{"formula": "Si", "case": "interstitial oxygen atom complexed with an interstitial hydrogen atom (O_i–H_i), q = +1", "xc": "r²SCAN", "remark": "such values missed their lab check; one k-point can split like atoms by about 0.3 eV; the frozen core may make Si's shifts 10 to 20% too large", "initial-state shift in Si 2p core-electron binding energy (ΔCEBE) from its perfect-crystal value, for a single atom 5.3 Å from the defect center [eV]": 0.33}
{"formula": "(101) surface of α-cristobalite SiO2 with a single-silanol density of 4.9 nm⁻²", "case": "surface O atom (bonded to Si, and to V of the adsorbate; 0.4 Å below the adsorbate-free surface's top heavy atom) beside the adsorbed product of the step O-H* + VO(OiPr)3 → O-VO(OiPr)2* + iPrOH, coverage 0.61 × 10¹⁴ cm⁻²", "xc": "r2SCAN ΔSCF on r2SCAN+rVV10 geometries", "remark": "its lab check passed, but had no case like this; the product may have lower forms", "O 1s XPS binding energy referred to the vacuum level of the surface before adsorption and calibrated to a single measured peak [eV]": 537.17, "O 1s relative binding energy (substrate line set to zero) [eV]": -0.80, "ΔBE_initial(O 1s) vs. substrate peak [eV]": 0.11, "ΔBE_final(O 1s) vs. substrate peak [eV]": -0.91}
{"formula": "two-atom system of uncharged Ge and La in free space", "case": "lowest-energy electronic solution found, head-on encounter, energy as ECM", "xc": "scalar-relativistic LDA", "remark": "not checked against measurements", "closest-approach distance at 1 eV [Å]": 1.904, "closest-approach distance at 3 eV [Å]": 1.829, "closest-approach distance at 10 eV [Å]": 1.667, "closest-approach distance at 30 eV [Å]": 1.451, "closest-approach distance at 100 eV [Å]": 1.164, "closest-approach distance at 300 eV [Å]": 0.905}
{"formula": "AlN", "sg": "P63mc", "case": "cleavage on the (10-10) plane, wurtzite structure, cut between atomic planes 1.79 Å apart, with Al and N outermost on both sides", "xc": "r²SCAN", "remark": "on a k-mesh that may miss the band edges", "calculated band gap at a rigid opening of 0.15 Å [eV]": 4.83, "calculated band gap at a rigid opening of 0.3 Å [eV]": 4.68, "calculated band gap at a rigid opening of 0.45 Å [eV]": 4.50, "calculated band gap at a rigid opening of 0.6 Å [eV]": 4.27, "calculated band gap at a rigid opening of 0.8 Å [eV]": 3.85, "calculated band gap at a rigid opening of 1.05 Å [eV]": 3.29}
{"formula": "two-atom system of uncharged Na and Ge in free space", "case": "lowest potential curve found, separated-atom asymptote set to zero", "xc": "scalar-relativistic CCSD(T)", "remark": "not checked against measurements", "interaction energy ΔE_int at 0.45 Å [eV]": 959.7, "interaction energy ΔE_int at 0.5 Å [eV]": 707.5, "interaction energy ΔE_int at 0.6 Å [eV]": 414.7, "interaction energy ΔE_int at 0.7 Å [eV]": 252.6, "interaction energy ΔE_int at 0.8 Å [eV]": 150.8, "interaction energy ΔE_int at 0.9 Å [eV]": 90.97}
{"formula": "underdense amorphous InGaZnO4 of density 4.75 g/cm³", "case": "O vacancy holding one H (charge 0; as H on metal; the missing O was bonded to 2 In and 1 Ga; nearest metals Ga at 1.8 Å, In at 2.2 Å, In at 2.4 Å, Ga at 3.3 Å and Zn at 3.3 Å)", "xc": "LAK on r2SCAN geometries", "remark": "not checked against measurements; a learned potential made the glass; it may ionize in a larger cell; this form is never the stable one in HSE06", "standard deviation σ of the entire In, Ga and H hyperfine pattern in ESR [mT]": 118.8, "rms EPR linewidth ΔB_rms (whole pattern, In, Ga and H hyperfine structure, top-contributing nucleus left out) [mT]": 75.9, "normalized participation ratio of the spin density (~170-atom cell)": 0.045}
{"formula": "aqueous cleavage of the Si-O bond of SiF3-OAs(OH)2 (a cluster model of arsenic-doped oxide) by acid hydrolysis with H3O⁺", "case": "associative attack at 1 molar etchant, with 3 more water molecules included explicitly", "xc": "PBE0-D3(BJ)/SMD//B3LYP-D4", "remark": "this method missed its lab check; probably too high, as the hydronium must stay beside the bond", "G_rel of the reactant complex (RC) at 25 °C, with the infinitely separated reactants set to zero [kJ/mol]": 30.2, "Gibbs energy of activation Δ‡G for TS1 measured from the isolated reactants (formation of the Si-O bond, 25 °C) [kJ/mol]": 45.8, "free-energy difference at 25 °C (first intermediate, an adduct, minus separated reactants) [kJ/mol]": 37.6, "Gibbs energy ΔG of transition state 2 (transfer of hydrogen) relative to the infinitely separated reactants at 25 °C [kJ/mol]": 51.7, "Gibbs energy ΔG of the 2nd intermediate (addition complex) relative to the infinitely separated reactants at 25 °C [kJ/mol]": 50.6, "Gibbs free energy change for forming the third intermediate (adduct) from the isolated reactants at 25 °C [kJ/mol]": 41.9}
{"formula": "the gas-phase reaction Mo(NtBu)2(Me-amd)2 + NH3 → Mo(NtBu)2(NH2)(Me-amd) + HMe-amd", "case": "Me-amd: N,N'-dimethylacetamidinato", "xc": "ωB97M(2)//ωB97M-V", "remark": "not checked against measurements; the saddle lies below the separated products; the barrier from the reactants' complex may be much higher", "one-step activation enthalpy at 298 K relative to the separated reactants [kJ/mol]": 21.9}
{"formula": "Al2O3 film on the As-terminated In0.5Ga0.5As(001) substrate", "case": "As atom (bonded to 1 Al at 2.43 Å, 1 Ga at 2.43 Å and 1 In at 2.61 Å; 1.0 Å into the In0.5Ga0.5As from the interface) in a stack", "xc": "r2SCAN ΔSCF on HSE06 geometries", "remark": "atoms' shifts narrowly missed their lab check; one small model of the interface; the alloy is an ordered stand-in", "As 3d binding energy shift relative to the average inside the In0.5Ga0.5As layer [eV]": -0.67}
{"formula": "Co-doped monoclinic HfO2 (P21/c) with Co on 9.38% of cation sites and charge-compensating vacancies on 4.69% of O sites", "case": "cell and ions relaxed to zero stress, single Hf29Co3O61 SQS cell", "xc": "r²SCAN", "remark": "not checked against measurements", "calculated bandgap (counting any defect levels) [eV]": 2.08}
{"formula": "Lu2Pt", "sg": "Pnma", "case": "r2SCAN structure, axes b < a < c", "xc": "r2SCAN+SOC + Boltzmann transport with a constant mean free path", "remark": "not checked against measurements", "transverse orbital magnetoresistance ratio averaged over three axes for field times mean free path of 100 T nm [%]": 2.6, "transverse orbital magnetoresistance ratio averaged over three axes for field times mean free path of 1000 T nm [%]": 74, "longitudinal orbital magnetoresistance Δρ/ρ at Bℓ = 100 T nm, averaged over three axes [%]": 0.91, "longitudinal orbital magnetoresistance Δρ/ρ at Bℓ = 1000 T nm, averaged over three axes [%]": 18}
{"formula": "CH2CNHCH2* → CH2CNHCH* + H* on Rh(111)", "xc": "RPBE//rev-vdW-DF2", "remark": "not checked against measurements", "ΔrE for separately adsorbed species [eV]": -0.04}
{"formula": "vapor-phase oxidative addition (OA) step Mo(CO)5 + SiH4 → MoH(SiH3)(CO)5", "xc": "PW6B95-D3(BJ)//ωB97X-D3(BJ)", "remark": "the same calculation in ωB97M-V missed its lab check on transition metals' reaction enthalpies; a species has a lower, rearranged form", "enthalpy of reaction at 298 K [kJ/mol]": -12.7}
{"formula": "surface species Al(C2H5)(pentane-2,4-dionato) on aluminum/rhodium-terminated RhAl(110)", "case": "acac: acetylacetonate", "xc": "optB88-vdW//rev-vdW-DF2", "remark": "the same calculation in rev-vdW-DF2 missed its lab check", "formation energy relative to Al(s), CH4(g), H2O(g) and H2(g) [eV]": 2.60}
{"formula": "[Cu(C6H15NO3)(H2O)]+ in aqueous media", "case": "roughly tetrahedral, singlet, ligand bound by 2 alcohol OH and 1 amine N, protonated at alcohol O and coordinated alcohol O ×2; ligand, in any protonation state: triethanolamine", "xc": "B3LYP-D4/C-PCM with no outer waters", "distance from the most positive H to its bonded O atom [Å]": 0.970, "vibrational zero-point energy [kJ/mol]": 651.2, "copper coordination number (CN)": 4}
{"formula": "the reaction IrCl(CO)3(g) + 3/2 HCHO(g) → Ir(s) + 9/2 CO(g) + H2(g) + HCl(g)", "xc": "CCSD(T) with measured sublimation enthalpies", "heat of reaction at 298 K (ΔH) [eV]": 1.26}
{"formula": "cubic Y2O3", "sg": "Ia-3", "case": "Al on Y's site next to interstitial H, charge +1, C1 symmetry, local vibrational mode: the 3rd highest of 6, a bend or wag of H across its bond to O", "xc": "r²SCAN", "remark": "the structure may be metastable in r2SCAN", "ω_harm [cm^-1]": 809}
{"formula": "decomposition of adsorbed CHNH to adsorbed CH and adsorbed NH on Si/Ti-terminated Ti5Si3(0001)", "xc": "r2SCAN+rVV10//rev-vdW-DF2", "remark": "the same calculation in rev-vdW-DF2 missed its lab check; run without spin, with rev-vdW-DF2's change with spin added; the program warned about an electronic state", "energy barrier for the surface reaction from the adsorbed initial state [eV]": 1.04}
{"formula": "bare Cu(111)", "case": "hexamethyldisilazane adsorbed, 0.88 nm² cell", "xc": "r2SCAN+rVV10", "remark": "crowded by its periodic images", "nearest-neighbor distance from the molecule's H to surface Cu [Å]": 2.30, "net Bader charge of the adsorbed molecule [e]": -0.06}
{"formula": "RhSi", "sg": "#198", "case": "free-standing wire, 0.59 nm across and running along [110],, 14-atom Rh7Si7 repeat unit", "xc": "r²SCAN", "fractional coordination loss 1 − ⟨Z⟩/Z_bulk of the ideal cut (neighbors within 2.98 Å) [%]": 43, "ratio of undercoordinated to total atoms Nuc/N_tot for the ideal bulk truncation [%]": 100}
{"formula": "fluorinated wurtzite ZnO(10-10), with 11.9 F per nm²", "case": "reaction Zn* + 2 F* + CF3COOH(g) → Zn vacancy + ZnF(CF3COO)(g) + HF(g) at a top Zn atom (originally bonded to 4 F and 1 O), 1.34 nm² cell", "xc": "ωB97M-V//r2SCAN+rVV10", "remark": "r2SCAN+rVV10 missed its lab check on which materials etch; the surface is metastable, as it has a lower form", "overall reaction energy per removed atom [eV]": 2.54}
{"formula": "monoclinic ZrO2", "case": "osmium replacing zirconium (Os_Zr), total spin moment of 0 μB in the -2 charge state and 1 μB in the -3 charge state, with a metastable structure in the -2 charge state", "xc": "DD-r2SCAN", "remark": "a lower electronic state was found; one charge is never the lowest (negative U); from an extrapolated curve; such values missed their lab check", "E(q = -3, Req of q = -2) − E(q = -3, Req of q = -3) [eV]": 3.06}
{"formula": "monoclinic HfO2", "sg": "#14", "case": "interstitial fluorine atom complexed with nitrogen replacing oxygen (F_i–N_O), charge -1, spin 1/2, on the O site with 3 Hf at a mean 2.08 Å, about C1 symmetry, nucleus: Hf with 6 O at 2.07 to 2.31 Å, 1 N at 2.10 Å and 1 F at 2.25 Å, 2.1 Å from the atom with the most spin", "xc": "PBEsol on HSE06 geometries", "remark": "this charge is never the stable one; the isotropic part lacks core polarization", "¹⁷⁷Hf isotropic hyperfine parameter a_iso [MHz]": 4.49, "axial hyperfine constant b of hafnium-177 with A∥ = a + 2b [MHz]": 2.26}
{"formula": "interstitial O in amorphous In-Ga-Zn oxide (In:Ga:Zn = 10:1:1)", "case": "at a site where it rests at charge 0 as a peroxide ion, with O bonded to In at 2.24 Å, Ga at 2.26 Å, In at 2.27 Å, and O bonded to In at 2.14 Å, In at 2.29 Å", "xc": "DD-PBE0", "remark": "a learned potential made the glass; not checked against measurements, and a related check on crystals missed; a single hole may be bound too weakly; one site in one model", "correlation energy U including structural relaxation [eV]": -0.67}
{"formula": "Ru(0001), with a full layer of H in fcc hollows", "case": "surface Ru atom (bonded to 2 H and 9 Ru, and to C of the adsorbate; 0.1 Å above the adsorbate-free surface's top heavy atom; one of 2 alike) beside reacted CF (turned into CHF (with H from the slab, on Ru)), coverage 0.99 per nm²", "xc": "r2SCAN+rVV10", "remark": "other products may be lower", "minimum bond distance r_min(Ru–H) [Å]": 1.83, "d_max(Ru–H) [Å]": 1.84, "shortest Ru–Ru bond [Å]": 2.59, "maximum Ru–Ru bond length [Å]": 2.76, "distance from surface Ru to the bonded C atom of the adsorbate [Å]": 2.06}
{"formula": "AlMe3 adsorbed on bare rutile SnO2(110)", "case": "coverage 0.78 per nm², intact", "xc": "RPBE-D3//r2SCAN+rVV10", "remark": "not checked against measurements; the gap nearly closes, so it's sensitive to the cell and method; depends on the slab's thickness; counts from the monomer, though the vapour can be largely dimers; at best metastable, as a reacted form is lower in r2SCAN+rVV10", "adsorption energy, negative when adsorption is favourable [eV]": -1.44}
{"formula": "amorphous In-Ga-Zn oxide (In:Ga:Zn = 3:2:1)", "case": "O atom (bonded to 1 In, 2 Ga and 1 Zn; to 2 Ga and 1 Zn without the defect; 3.49 Å from the defect) at an O vacancy (charge +2; the missing O was bonded to 2 In, 1 Ga and 1 Zn; nearest metals Zn at 2.5 Å, In at 2.8 Å, Ga at 2.8 Å, In at 3.3 Å and In at 3.5 Å)", "xc": "LAK on r2SCAN geometries", "remark": "such values missed their lab check; a learned potential made the glass; includes a lasting rearrangement of the glass", "¹⁷O QCC (C_Q) [MHz]": 1.27}
{"formula": "amorphous Si3N4 with 4.3 NH2 and 4.3 NH per 100 Å² of surface", "case": "reaction CHO2* + H2 → HCOOH + H* at a full inhibitor layer of HCOOH (bound by HCOOH + NH2* → CHO2* + NH3; 4.3 per nm²), 1.16 nm² of surface per supercell", "xc": "r2SCAN+rVV10", "remark": "one patch of a glass that a learned potential made; the slab has a lower form", "q_Bader of the reacting Si atom at the transition state [e]": 3.19}
{"formula": "oxygen vacancy in TiN(001)/m-HfO2(010)/TiN(001) stack with oxygen content raised by 7.5 atoms per nm²", "case": "in m-HfO2, 7.0 Å from the outermost atomic plane of the electrode at interface 2, coordinated by 4 Hf, 9.4×10¹³ cm⁻²", "xc": "r²SCAN", "remark": "one site in one model; only metastable here; not checked against measurements", "E_f at the electrode's EF (O2 molecule reference) [eV]": 6.74, "ΔE for O scavenging from this site into an inner N site of the electrode, displaced N towards or into the interface (negative if favourable) [eV]": 6.04, "O scavenging energy, site to pre-existing electrode N vacancy (negative if favorable) [eV]": 1.55, "O transfer energy from this site to the nearer interface (negative = favourable) [eV]": 4.43}
{"formula": "SiH3 on (CH3)3CN-precovered Mo(110) (1.7 (CH3)3CN/nm²)", "case": "slab area 1.75 × 10⁻¹⁴ cm² per cell", "xc": "rev-vdW-DF2", "remark": "this method missed its lab check on clean surfaces; an adsorbed state may be short-lived", "formation energy (reference species: SiH4(g), H2(g)) [eV]": -2.20}
{"formula": "LaIrGe", "sg": "#109", "case": "r2SCAN lattice parameters and atomic positions", "xc": "GGA-PBEsol", "ρ₀λ product along a (constant mean free path approximation) [×10⁻¹⁶ Ω m²]": 30.9, "product of bulk resistivity and electron mean free path for current along c, with constant mean free path [×10⁻¹⁶ Ω m²]": 42.7, "resistivity times electron mean free path (same λ for all states, from the directional mean of the conductivity) [×10⁻¹⁶ Ω m²]": 34.1}
{"formula": "thermal ALD of Ni2Si on Ni-terminated δ-Ni2Si(100) (b < a < c setting) using Ni(CO)4 followed by SiH2Cl2", "case": "doses: 10 Pa for 2 s then 100 Pa for 10 s, with 5 s purges", "xc": "a mean-field microkinetic model on rev-vdW-DF2 (worse than guessing on published processes)", "remark": "this model missed its lab check; growth from the precursor alone may be false; the model has no sink for the precursor's carbon, so any that stays limits growth; some by-products' volatility is assumed; by-products leave only because the model's crowding weakens their binding; unlimited, CVD-like growth from an endless supply of gas, off the film's composition, with solid C favoured", "net Ni deposition per ALD cycle at 100 °C [atoms/nm²]": 1900, "net Si deposition per ALD cycle at 100 °C [atoms/nm²]": 1900, "net Ni deposition per ALD cycle at 200 °C [atoms/nm²]": 57000, "net Si deposition per ALD cycle at 200 °C [atoms/nm²]": 57000, "net Ni deposition per ALD cycle at 300 °C [atoms/nm²]": 170000, "net Si deposition per ALD cycle at 300 °C [atoms/nm²]": 180000}